ordered Ta0.5Nb0.5N (P-3m1); PET-OMat-S (machine-learned potential); average volume per atom: 11.0 Å³ per atom